Simulation summary

- Si_In point defect close to the interface of amorphous HfO2 on amorphous In2O3, 3.1 Å from interface 1 on the amorphous In2O3 side: DFT-HSE06 (remark: one site in one model; a metastable level; the glass itself may hold the carrier; includes a wider rearrangement of the stack; this method missed its lab check) ε(+3/+2) − E_VBM, a-In2O3 2.03 eV, ε(+2/+1) − E_VBM, a-In2O3 0.67 eV